Q: What does GFN1-xTB (tight binding) give for ZrSi$_{7}$C$_{8}$ (R3m, no. 160)?
A: The V/N is 12 Å³/atom.

Task: estimate the GFN1-xTB (tight binding) result for ReMo$_{3}$S$_{8}$ (P-6m2, no. 187) (at p = 1 GPa) (remark: doubtful: it relaxed to a cell whose proportions differ from the given one's by over 8%).
Answer: V/N 17 Å³/atom